First-principles data

Crystal, Symmetry, Case, Theory, Remark, Energy of substitution [eV]
Au₅Sn, "R32, No. 155", "Na substituting for Sn, 1 in 4", r2SCAN+SOC, doubtful, -0.63
awaruite (Ni₃Fe), -, "Pd substituting for Fe, 1 in 8", OFR2, doubtful: it includes the strain energy of another functional's geometry, 0.64
Ta₂Si, "I4/mcm, No. 140", "Ag substituting for Ta, 1 in 16", DFT-PBEsol, -, 2.05
ordered Ta₀.₅Nb₀.₅C, "P6̄m2, No. 187", "B substituting for C (next to 3 Nb and 2 Ta), 1 in 16", PET-OMAD-S (machine-learned potential), -, 0.66
LaYPt₂, "Amm2, No. 38", "Ca substituting for La, 1 in 6", DFT-PBEsol, -, 0.51
MgZn5S4Se2, Cm, "Cu substituting for Zn (site 4 of 5), 1 in 10", DFT-PBEsol, -, 1.60
ordered SnSi₁.₅Ge₁.₅C, "C2, No. 5", "Fe substituting for Sn, 1 in 6", DFT-PBEsol, -, 0.60
Mg₂Sc₃Ni₃, "P6₃/mcm, No. 193", "Au substituting for Ni, 1 in 12", DFT-PBEsol, -, -0.85
FrSnTe₃, "P1̄, No. 2", "Pb substituting for Sn, 1 in 6", DFT-r2SCAN, -, 0.29
MgBeCd₂Te₄, "P1, No. 1", "As substituting for Te (site 1 of 4), 1 in 16", mBEEF, doubtful: it includes the strain energy of another functional's geometry, 1.74
Ga₂Al₅P₄As₃, "R3m, No. 160", "Si substituting for P (site 3 of 4), 1 in 16", r2SCAN+rVV10, -, 2.73
Ta₄SnC₂As, "P6̄m2, No. 187", "Zr substituting for Ta (site 1 of 2), 1 in 16", DFT-PBEsol, -, -0.92
ordered Cd₀.₂₅Zn₀.₇₅S₀.₇₅Se₀.₂₅, "P3m1, No. 156", "Ga substituting for Cd (next to 4 S), 1 in 8", DFT-PBEsol, -, 0.85
beta-SrCN2, R-3m, "Ge substituting for N, 1 in 16", DFT-HSE06, doubtful: it includes the strain energy of another functional's geometry, 5.17
Y₂MnS₄, "Cmc2₁, No. 36", "As substituting for S (site 4 of 4), 1 in 16", DFT-PBEsol, not the ground state, 2.37
Nb₂AuC, "R3̄m, No. 166", "Cu substituting for Au, 1 in 7", r2SCAN+D3(BJ)-ATM, -, 0.91
Zr₅In, "P6̄2m, No. 189", "Hf substituting for Zr (next to 2 In and 10 Zr), 1 in 30", DFT-r2SCAN, -, 0.08
TiSi₂, "P3₂12, No. 153", "Ag substituting for Ti, 1 in 9", PET-MAD-S 1.6 (machine-learned potential), -, 3.65
bridgmanite (MgSiO₃), "Pnma, No. 62", "Fe substituting for Mg, 1 in 8", DFT-r2SCAN, -, 3.97
Zr2Nb3Fe, R-3m, "Co substituting for Fe, 1 in 4", DFT-PBEsol, -, -0.05
Sb3AsS6, -, "Te substituting for S (site 4 of 6) in a sheet, 1 in 18", DFT-r2SCAN, doubtful: it relaxed to a cell whose proportions differ from the given one's by over 8%, 0.33
ordered Cd₀.₆Hg₀.₄Te, "Cm, No. 8", "Cl substituting for Te (next to 4 Cd), 1 in 15", DFT-PBEsol, -, 0.06
2H-Ag, -, "substitutional Li dopant, 1 in 36", DFT-r2SCAN, -, -0.46
CeIr₂Sn₂, "Cmme, No. 67", "La substituting for Ce, 1 in 6", DFT-PBEsol, -, -0.48